DFT results

At the r2SCAN+rVV10 level, the reaction SiH2(g) + H* → SiH3* (insertion in a surface bond) at a surface Ge atom next to Si on H-covered Si(001)-2×1 (2.36 nm² cell) shows a Si-Ge bond length of the newly formed bond in the product of 2.37 Å and a Si-H bond length of the newly formed bond in the product of 1.49 Å.
According to r2SCAN+rVV10, the reaction SiH3CH3(g) → SiH2CH3* + H* (dissociative adsorption) at neighbouring atoms of two dimers in one row (bare Ge and bare Ge) on adsorbate-free Ge(001)-(2×1) (2.56 nm² slab cell) has a Si-Ge bond length of the newly formed bond in the product of 2.38 Å and a H-Ge bond length of the newly formed bond in the product of 1.55 Å.